{"compound": "C15 Co2Ti", "space_group": "No. 227", "system": "Nb incorporated on the Ti sublattice (Nb_Ti), on 1 of 8 sublattice sites", "method": "PET-OMAD-S (machine-learned potential)", "substitutional energy [eV]": 0.45}
{"compound": "B2Hf3Ir5", "space_group": "No. 127", "system": "Co incorporated on the Ir sublattice (Co_Ir) (4-fold site), on 1 of 20 sublattice sites", "method": "r2SCAN+rVV10", "substitutional energy [eV]": 0.23}
{"compound": "Ta5W4Pd", "space_group": "P4/mmm", "system": "(101) surface, 12.7 Å film", "method": "r2SCAN+SOC", "N(E) within ~0.2 eV of EF [states/eV per atom]": 0.721}
{"compound": "4Hc-Se2Ta", "system": "I incorporated on the Se sublattice (I_Se) (site 2 of 4), on 1 of 24 sublattice sites", "method": "r2SCAN+D3(BJ)", "N(E) within ~0.4 eV of EF [states/eV per atom]": 0.620}
{"compound": "GeTi3", "space_group": "No. 223", "system": "Zn incorporated on the Ge sublattice (Zn_Ge), on 1 of 8 sublattice sites", "method": "r2SCAN meta-GGA", "N(E) within ~0.4 eV of EF [states/eV per atom]": 1.298}
{"compound": "MoSi4Ti3", "space_group": "No. 47", "method": "HSE06 hybrid DFT", "N(E) within ~0.4 eV of EF [states/eV per atom]": 0.419}
{"compound": "Be2HgSe3TeZn", "space_group": "No. 8", "method": "GGA-PBEsol", "enthalpy of formation [eV atom⁻¹]": -0.42}
{"compound": "Cd6S7Zn", "space_group": "No. 22", "system": "Ga incorporated on the Cd sublattice (Ga_Cd) (site 1 of 3), on 1 of 12 sublattice sites", "method": "HSE06 hybrid DFT", "remark": "doubtful: it includes the strain energy of another functional's geometry", "substitutional energy [eV]": 1.22}
{"compound": "Ta5CdS12", "space_group": "P-62m", "system": "close pair", "method": "HSE06+D3(BJ)", "N(E) within ~0.4 eV of EF [states/eV per atom]": 0.430}
{"compound": "Cd5MnRh6", "space_group": "No. 65", "method": "PET-OMat-S (machine-learned potential)", "enthalpy of formation [eV atom⁻¹]": -0.05}
{"compound": "Pb3Se3SnTe", "space_group": "No. 99", "method": "r2SCAN meta-GGA", "enthalpy of formation [eV atom⁻¹]": -0.57}
{"compound": "Ti6Pt7Al16", "space_group": "Fm-3m", "system": "Ag substituting for Pt (site 1 of 2), 1 in 7", "method": "MS-PBEl", "N(E) within ~0.4 eV of EF [states/eV per atom]": 0.335}